{"formula": "Sn6ZnMg5Sb12", "sg": "I-4, no. 82", "xc": "r2SCAN meta-GGA", "magnetization M [Bohr magnetons per atom]": 0.00}
{"formula": "PtPd2K3Cs3C6", "sg": "Cm, no. 8", "case": "temperature: 300", "xc": "r2SCAN meta-GGA", "lattice thermal conductivity along [001] at 300 K obtained by solving the BTE with r2SCAN force constants [W/mK]": 4.86}
{"formula": "SnSi", "sg": "F-43m", "case": "temperature: 600, bands: hse06, carriers: electrons, doping: 19", "xc": "phonons at Γ and the response to a field (r2SCAN)", "low-frequency dielectric constant used as input to AMSET": 15.0, "effective polar optical phonon energy [meV]": 44}
{"formula": "DyNiSi", "sg": "Pnma", "xc": "r2SCAN meta-GGA", "incompressibility [GPa]": 118}
{"formula": "TiTaV2O5N", "sg": "P1", "xc": "r2SCAN+U", "max. atomic moment [μ_B]": 2.07, "saturation magnetisation μ_0M_s [T]": 0.00, "energy by which FM order is favored over the best competing order [meV per magnetic atom]": -201}
{"formula": "Tl2CuAuGe2Te6", "sg": "C2/c", "case": "(100) surface", "xc": "r2SCAN meta-GGA", "remark": "perhaps lowered by a distortion", "specific surface energy [J/m^2]": 0.14}
{"formula": "RuMgHoH6", "sg": "F-43m, no. 216", "xc": "a learned potential, on a structure that the potential relaxed and DFT didn't", "MLIP-relaxed volume (no DFT relaxation) [Å³/atom]": 8.73, "MLIP formation energy (MLIP-relaxed structure, no DFT relaxation) [eV/atom]": -0.437, "energy relative to competing phases from a machine-learning potential, on a geometry optimized with the potential but not with DFT [meV per atom]": 41}
{"formula": "Sc4O5F2", "sg": "I4cm", "case": "(111) surface", "xc": "r2SCAN meta-GGA", "specific surface energy [J/m^2]": 0.88}
{"formula": "ordered GeSiI0.5Br0.5", "sg": "P3m1, no. 156", "case": "temperature: 300, bands: hse06, carriers: electrons, doping: 19", "xc": "strained cells' stresses (r2SCAN+rVV10)", "longitudinal elastic modulus (AMSET input) [GPa]": 65}
{"formula": "Al6Au2Pt", "sg": "I4/mmm, no. 139", "xc": "r2SCAN, for the best-conducting or the mean polarisation", "lowest plasmon energy for the most conductive or the average polarisation [eV]": 2.59}
{"formula": "SnInNaP2", "sg": "R3m, no. 160", "case": "temperature: 300", "xc": "Boltzmann equation in r2SCAN+rVV10", "direction-averaged lattice contribution to the thermal conductivity at 300 K from Boltzmann transport theory at the r2SCAN level [W/mK]": 4.36, "minimum over directions of the lattice thermal conductivity (LTC) at 300 K using r²SCAN with a dispersion correction [W/mK]": 1.88, "ratio of the largest to the smallest principal lattice thermal conductivity at 300 K in r2SCAN with van der Waals interactions": 3, "average frequency-normalised phonon broadening at 300 K from r2SCAN including dispersion interactions [%]": 2.1, "wave-like tunneling fraction of the lattice thermal conductivity at 300 K from the Boltzmann transport equation with r2SCAN [%]": 1.65}
{"formula": "TlTmS2", "sg": "R-3m", "xc": "r2SCAN+rVV10", "density [g/cm3]": 7.28, "E_hull (compound itself excluded from the hull) [meV per atom]": -47}